Calculated properties

formula & system & theory & remark & result \\
\hline
H-covered AlN(0001)-2×2 with N adatoms & reaction B(C2H5)3(g) + H* → B(C2H5)2* + C2H6(g) (exchange with a surface group; the molecule's C atom bonds to the surface group's H atom, and the rest of the molecule stays on the surface) at a surface N adatom, slab area 1.00 nm² per cell & r²SCAN+rVV10 & not checked against measurements; includes a rearrangement of the surface & adsorption energy prior to reaction (negative values indicate binding) -1.22 eV \\
otherwise H-covered 4H-SiC(11-20) & reaction H(g) + CH3* → CH4(g) (abstraction by a radical) at a surface Si atom, a neighbouring C bears H, 1.07 nm² cell & RPBE//r²SCAN+rVV10 & not checked against measurements & adsorption energy prior to reaction, negative for binding 0.04 eV; E$_{rxn}$ with the gaseous product still adsorbed, relative to the separated reactants -1.45 eV; desorption energy of the gas-phase product -0.07 eV \\
α-cristobalite SiO2(101) with 4.9 single silanols per nm² & reaction O-SiHMe2* + H2O → O-SiMe2(OH)* + H2 (co-reactant's ligand exchange; following O-H* + SiH2Me2 → O-SiHMe2* + H2; the grafted Si is bonded to one O of the surface), 1.63 nm² cell & rev-vdW-DF2//r²SCAN+rVV10 & not checked against measurements & adsorption energy prior to reaction (negative values indicate binding) -0.65 eV; ΔE$_{rxn}$ (separated reactants → separated products) -1.35 eV; net energy change for adsorption plus surface reaction, starting from separated reactants and excluding product desorption -1.42 eV; E$_{des}$ of the gas-phase product 0.07 eV \\
amorphous Si3N4 with 4.3 NH2 and 4.3 NH per nm² & reaction NH2* + H2S → SH* + NH3 (surface group's replacement), 1.16 nm² cell & RPBE//r²SCAN+rVV10 & not checked against measurements; one patch of a glass that a learned potential made & adsorption energy prior to reaction (negative values indicate binding) -0.01 eV; ΔE from infinitely separated reactants to infinitely separated products for the best of the sites tested -0.15 eV \\
H-covered Si(110) with one adatom bound to each topmost Si & etch step (*Si)(*SiH)SiBr2 + HBr(g) → (*SiH)SiBr3 + *SiH (HBr breaking the Si-Si back bond; once the site has reacted with 1 HBr), supercell cross-section 1.25 nm² & r²SCAN+rVV10 & not checked against measurements & pre-reaction adsorption energy (negative = favorable) -0.27 eV; product energy minus the sum of the isolated reactant energies -2.18 eV \\
LiF(100) & ligand transfer F* + AlH(CH3)2 → H* + AlF(CH3)2, which hands H to a top Li atom (originally bonded to 5 F), 1.18 nm^2 surface supercell & ωB97M-V//r²SCAN+rVV10 & not checked against measurements & pre-reaction adsorption energy, negative for a bound state -1.28 eV \\
mixed-dimer (2×4) reconstruction of clean GaP(001) & reaction CBr4(g) → CBr3* + Br* (dissociative adsorption; CBr3 goes to the P atom and Br to the Ga atom) at the two atoms of one dimer (bare Ga and bare P), periodic surface cell, 2.36 nm² & rev-vdW-DF2//r²SCAN+rVV10 & not checked against measurements & adsorption energy prior to reaction, negative for binding -0.69 eV; reaction energy with the separated reactants as the zero of energy, to the product -2.48 eV \\
H-covered Ge(111) with one adatom bound to each topmost Ge & etch step Br2(g) → Br (on a further Ge) + Br (on a further Ge), with the surface's Ge-Ge and Ge-Ge parted, and Ge-H formed (the first reaction of Br2 near the Ge-Ge back bond of (*Ge)GeBr3), supercell cross-section 1.25 nm² & HSE06-D3(BJ)//r²SCAN+rVV10 & not checked against measurements & pre-reaction adsorption energy (negative = favorable) -0.48 eV; product energy minus the sum of the isolated reactant energies -0.28 eV \\
fluorinated bixbyite In$_2$O$_3$(111), F areal density 3.4 × 10¹⁴ cm⁻² & ligand transfer F* + SiHCl(CH3)2 → Cl* + SiHF(CH3)2, which hands Cl to a top In atom (originally bonded to 3 O and 3 F), 1.78 nm^2 surface supercell & r²SCAN+rVV10 & not checked against measurements; the reagent may bind far more strongly at the surface's O & pre-reaction adsorption energy, negative for a bound state -0.51 eV \\
clean a-Al$_2$O$_3$ surface & etch step Cl2(g) → Cl (on 1 Al) + Cl (on 1 O), with the surface's Al-O formed (Cl2 breaking its Cl-Cl bond), supercell cross-section 1.11 nm² & r²SCAN+rVV10 & not checked against measurements; one patch of a glass that a learned potential made & pre-reaction adsorption energy (negative = favorable) -0.70 eV; product energy minus the sum of the isolated reactant energies -0.28 eV \\
hydroxylated anatase TiO2(001), with 4.7 terminal OH per nm² & reaction O-Ti(OMe)3* + H2O → O-Ti(OH)(OMe)2* + MeOH (co-reactant's ligand exchange; following O-H* + Ti(OMe)4 → O-Ti(OMe)3* + MeOH; the grafted Ti is bonded to one O and one OH of the surface), 1.28 nm² cell & ωB97M-V//r²SCAN+rVV10 & not checked against measurements & adsorption energy prior to reaction, negative for binding -0.78 eV; ΔE$_{rxn}$ from the separated reactants to the separated products 0.62 eV; E$_{rxn}$ at the most stable site found (separated products vs. separated reactants) 0.12 eV; E$_{rxn}$ with the gaseous product still adsorbed, relative to the separated reactants 0.11 eV; desorption energy of the gas-phase product 0.50 eV \\
aminated monoclinic HfO2(001), with 3.8 bridging NH2 and 3.8 bridging OH per nm² & reaction N-H* + AlMe3 → N-AlMe2* + CH4 (first ligand exchange), 1.06 nm² cell & HSE06-D3(BJ)//r²SCAN+rVV10 & not checked against measurements & adsorption energy prior to reaction (negative values indicate binding) -1.73 eV; ΔE$_{rxn}$ (separated reactants → separated products) -2.23 eV; ΔE from infinitely separated reactants to infinitely separated products for the best of the sites tested -2.37 eV; net energy change for adsorption plus surface reaction, starting from separated reactants and excluding product desorption -2.51 eV; E$_{des}$ of the gas-phase product 0.28 eV \\
bare monoclinic WO3(001) & etch step Br2(g) → Br (on 1 O) + Br (on 1 W) (Br2 breaking its Br-Br bond), 1.08 nm² cell & HSE06-D3(BJ)//r²SCAN+rVV10 & not checked against measurements & pre-reaction adsorption energy, negative for a bound state -0.62 eV; reaction energy with the separated reactants as the zero of energy 0.98 eV \\